Simulation summary

When the Cl(S) defect (site 2 of 5) in Hf2Sn2S5Se3 in Pm (substitution level 1/10) is calculated with r2SCAN+rVV10 (remark: doubtful: it includes the strain energy of another functional's geometry), the substitutional energy is -0.01 eV.